monoclinic Ge2Te5 [#12]
functional: PET-MAD-S 1.6 (machine-learned potential)
remark: without LO-TO splitting
top zone-centre optical mode: 209 1/cm